DFT results

A sheet of Sn5S7Se3 (Cm) (1 layer) was studied in PBE+D3(BJ) (remark: doubtful), where its electron affinity (EA) equals 5.2 eV.

KO3RbSn2 (R-3m) was studied in PBEsol+D3, where its computed largest eigenvalue gap in the neighborhood of the Fermi level equals 0.836 eV and its computed HOMO-LUMO gap equals 0.836 eV.

the (111) cesium hexachlorogermanate surface (Fm-3m) (11.8 Å film) was studied in HSE06, where its computed min. direct gap equals 3.703 eV.

Within r2SCAN+rVV10, Pb_Sb (3-fold site) in antimony trisulfide (C2/m) (1 in 12) (remark: doubtful) is found to have a net μ_spin per cell of 0.483 Bohr magnetons and a maximum local spin moment of 0.041 Bohr magnetons.

Within PET-MAD-S 1.6+D3(BJ) (machine-learned potential), a two-dimensional (2D) nanosheet of SSeW (Cm) (1 layer) is found to have a cleavage energy Ecl of 0.4 J m-2.

Within MS2, a two-dimensional (2D) nanosheet of GeSe6Sn2 (R-3) (3 layers) is found to have an electron affinity (EA) of 5.4 eV.

the (010) Al2BaIn2 surface (Imm2) (4.7 Å film) was studied in PET-OMAD-S (machine-learned potential), where its surface energy equals 0.7 J m-2.

Within PBE, magnesium titanate (C2/m) is found to have an average Ti nearest-neighbor distance of 1.764 Å.

Sr substituting for Na (14-fold site) in NaLiC2 (C2) (1 in 6) was studied in PBE, where its cell length a equals 6.495 Å, its length of lattice vector b equals 6.334 Å, its unit cell dimension c equals 9.578 Å, its average distance from the impurity site to the 14 nearest atoms equals 3.024 Å and its ΔV_atom/V_atom equals 1.954 %.

the (001) monoclinic nickel tungstate surface (7.4 Å film) was studied in r2SCAN, where its magnetic moment equals 0.3 Bohr magnetons per atom.

Within PBE, S_N in calcium nitride chloride (P-3m1) (1 in 9) is found to have a cell length a of 3.664 Å, a unit cell dimension c of 6.906 Å, an average distance from the impurity site to the 6 nearest atoms of 2.689 Å and a ΔV_atom/V_atom of 2.819 %.

Within PBEsol, neutral V_In (site 2 of 2) in ordered In0.25Al0.75N (P3m1) (48-atom cell, from the pure elements) is found to have an energy of formation of 5.5 eV.